First-principles data

MACE-MPA-0 (machine-learned potential) predicts that Au<sub>Co</sub> in Heusler Co<sub>2</sub>FeGe in Fm-3m (1 out of 16) has a substitutional energy of 1.8 eV. PW91 predicts that Ni<sub>Ti</sub> in BaO<sub>6</sub>SnSrTi in I-4 (1 out of 4) (remark: doubtful: it includes the strain energy of another functional's geometry) has a substitutional energy of 9.0 eV.